DFT results

Q: What does RPBE give for F diffusion along the Σ3 (111)[1-10] symmetric tilt grain boundary in fcc Rh (remark: the same calculation in r2SCAN missed its lab check)?
A: The segregation energy from its most stable site in bulk Rh (negative if bound) is -0.15 eV.